DFT (r2SCAN) predicts that triclinic MnBeZn14Ge16As24P8 (space group P1, triclinic) has a volume per atom of 22 Å³/atom.
r²SCAN+D4 predicts that bayerite alumina trihydrate has a K0 of 62 GPa. In experiments on Al(OH)3 (phase not stated), the bulk modulus is 49 GPa.
r²SCAN+DMFT at 600 K with a fixed double counting predicts that Ta3Co16 (space group P63/m) (double counting: fixed, kelvin: 600) has a share of the density of states projected onto magnetic ions at the poorer gap edge in dynamical mean-field theory (0 if there is no gap or a wide band sets it) of 0.00 %.
r²SCAN+rVV10 predicts that tetragonal Y2PtN2 (space group I4/mmm, tetragonal) has a formation energy from the elements of -1.7 eV atom⁻¹.
DFT (r2SCAN) predicts that Sr12Ga4Al10O32Te (space group I-4) has a modulus of rigidity of 49 GPa and an elastic modulus of 124 GPa.
a fit to the RPA's screening (on r²SCAN's bands) predicts that orthorhombic ordered Cs0.5Na0.5F (space group Pnma, orthorhombic) has an inverse range of the dielectric screening of 1.35 Å⁻¹.
DFT (r2SCAN) gives PbScIn5Hf(BO3)8 (space group R3) a formation energy from the elements of -2.5 eV atom⁻¹.
G0W0 with spin-orbit coupling predicts that cubic Rb2TlSbO3 (space group P213, cubic) has a computed energy gap of 3.3 eV.
r²SCANh gives K15N16O16BrF32 (space group P1) a formation energy from the elements of -1.4 eV atom⁻¹.
r²SCAN+rVV10 predicts that La9Rh2Te7 (space group Immm) has a Wulff-shape surface energy Σγ_hkl A_hkl/ΣA_hkl of 0.55 J/m^2, a proportion of the equilibrium particle surface occupied by the dominant facet type of 59 %, a flatness of the equilibrium crystal shape of 1.4, an elongation of the equilibrium morphology of 1.01, a sphericity of the Wulff shape of 0.80 and a 5 nm particle formation energy of -1.401 eV atom⁻¹.
DFT (r2SCAN) gives cubic Y6Ni16Ge7 (space group Fm-3m, cubic) a density of 7.86 g/cc, a formation energy with respect to competing phases of 48 meV atom⁻¹, a cohesive energy Ec of 4.89 eV atom⁻¹ and an electronic DOS g(EF) of 0.73 per eV per atom.
DFT (r2SCAN) gives cubic ZnIn2Se2S2 (space group F-43m, cubic) a volume per atom of 23 Å³/atom.